First-principles data

compound  space group  method  cell volume per atom [Å3/atom]
triclinic N2S4O4  P1  PBE+D3  17.1
hexagonal Ca(OH)Cl  P6_3mc  r2SCAN  15.9
monoclinic Zn2(NH2)Cl3  C2  r2SCAN  17.6
hexagonal RbAu2  P6/mmm  r2SCAN  30.4
monoclinic YNbN2I2  C2/m  r²SCAN+D4  25.5
CaMgP2Se6  P-1  r²SCAN+rVV10  23.7
monoclinic YBiO4  P2/c  r2SCAN  13.2
CsAgSb  Cmcm  r2SCAN  41.7
orthorhombic LiLa3MnSb4  I2_12_12_1  r2SCAN  28.6
orthorhombic Mn2BeB2  Cmcm  r2SCAN  8.6
tetragonal HfGeF8  P4_2/m  r²SCAN+rVV10  15.7
rhombohedral Cs3RbO2  R-3m  r²SCAN+rVV10  31.1